Calculated properties

G0W0 from r2SCAN, with spin-orbit coupling where it matters, at 300 K run on CdSiAs2 in P-42c, start: r²SCAN, carriers: holes finished: hole DOS effective mass (G0W0) = 0.30 m_e
GGA-PBEsol run on rhombohedral Ag4Sn3 in R-3m, No. 166 finished: formation energy from the elements = 0.05 eV/atom
r2SCAN+rVV10 run on rhombohedral Li4In7AlGe4Sb4 in R3m, No. 160 finished: elastic shear modulus = 30 GPa, Young's modulus of elasticity = 74 GPa
r2SCAN+rVV10 run on Cd2PI in Pna21 finished: elastic shear modulus = 11 GPa, Young's modulus of elasticity = 29 GPa